{"formula": "Sm₂Ti₂O₅S₂", "sg": "I4/mmm", "xc": "r2SCAN", "net moment [μB per atom]": 0.9}
{"formula": "IrNiO₄", "case": "slab cut parallel to the (010) plane, ~12 Å slab cut parallel to {110} of the tetragonal parent structure, with C occupying the outermost O sites", "xc": "r2SCAN", "remark": "doubtful: the cell isn't fully relaxed", "net moment [μB per atom]": 0.3}
{"formula": "Na₃HoCl₆", "sg": "P2₁/c", "xc": "MS-B86bl", "net moment [μB per atom]": 0.4}
{"formula": "Y₆MnSn₂", "sg": "P6̄2m", "case": "(101̄0) slab, d_slab = 14.0 Å", "xc": "HSE06", "net moment [μB per atom]": 0.0}
{"formula": "Cs₂CrF₆", "sg": "Fm3̄m", "xc": "r2SCAN", "net moment [μB per atom]": 0.2}
{"formula": "CoCu8", "sg": "I4/mmm", "xc": "vdW-DF-C09", "net moment [μB per atom]": 0.1}
{"formula": "Gd₂O₂Te", "sg": "I4/mmm", "case": "(101) slab, d_slab = 3.7 Å", "xc": "EV93", "net moment [μB per atom]": 2.8}
{"formula": "CrB₄", "sg": "Pnnm", "case": "(001) slab, d_slab = 7.1 Å", "xc": "BEEF-vdW", "net moment [μB per atom]": 0.1}
{"formula": "Mg₂CoBr₆", "sg": "P3̄1m", "case": "ultrathin sheet, 2-layer slab", "xc": "HSE06", "net moment [μB per atom]": 0.3}
{"formula": "CoIn₂", "sg": "Fddd", "case": "(010) slab, d_slab = 4.7 Å", "xc": "PBEsol", "net moment [μB per atom]": 0.3}
{"formula": "Sc₄TiIn₅", "sg": "P4/mmm", "case": "(110) slab, d_slab = 8.8 Å", "xc": "HISS", "net moment [μB per atom]": 0.0}
{"formula": "SrVO₃", "sg": "P2₁/m", "case": "(010) slab, d_slab = 7.9 Å", "xc": "LDA", "net moment [μB per atom]": 0.2}